According to r2SCAN+rVV10, RuScSb (space group Pnma, no. 62) has a ν_NQR of the highest-frequency ⁴⁵Sc line of 3.51 MHz. At the r2SCAN+rVV10 level, SnNiSc (space group Pnma, no. 62) shows a ν_NQR of the highest-frequency ⁴⁵Sc line of 0.93 MHz. According to r2SCAN+rVV10, ScLa2Si2 (space group P4/mbm, no. 127) has a ν_NQR of the highest-frequency ⁴⁵Sc line of 3.98 MHz. According to r2SCAN+rVV10, Ru2ScSi2 (space group I4/mmm, no. 139) has a ν_NQR of the highest-frequency ⁴⁵Sc line of 4.72 MHz.